compound & symmetry & case & theory & remark & result \\
\hline
orthorhombic perovskite NbSrO$_3$ & - & - & r2SCAN meta-GGA & - & ratio of the second-greatest to the greatest of the three principal plasma energies 1; redness a* less yellowness b* -25 \\
tetragonal CsAuBr3 perovskite & I4/mmm & - & r2SCAN+rVV10 & - & density 5.69 g/cm³; energy above competing phases -47 meV/atom; cohesive energy 2.83 eV/atom \\
Li4LuTaO6 & Imm2 & - & HSE06 hybrid DFT & - & energy of formation -2.70 eV/atom \\
CoLaN & P4$_2$/mmc & - & r2SCAN meta-GGA & - & net moment 0.00 μB/atom \\
K2NaPO4 & I-42m & - & r2SCAN+rVV10 & - & energy of formation -2.30 eV/atom \\
PbBa$_2$O$_3$ & P2 & - & r2SCAN+rVV10 & - & density 7.29 g/cm³; energy above competing phases 22 meV/atom; cohesive energy 5.03 eV/atom \\
TcNb$_3$Cs$_2$O$_{12}$ & P2$_1$ & - & r2SCAN meta-GGA & - & net moment 0.00 μB/atom \\
Mg$_3$Nd$_2$O$_2$Br$_8$ & P-3m1 & - & r2SCAN meta-GGA & 4f moments left out & net moment 0.00 μB/atom \\
LuBaLiF$_6$ & P312 & - & r2SCAN meta-GGA & - & energy of formation -3.98 eV/atom \\
SnBrF & P21/m & - & optB86b-vdW & - & density 4.68 g/cm³ \\
KGeP & P6$_3$mc & start: r²SCAN & GW (G0W0 from r2SCAN) & - & theoretical band gap 1.67 eV \\
AuLi$_2$Na & Fm-3m & - & r2SCAN meta-GGA & - & energy of formation -0.30 eV/atom \\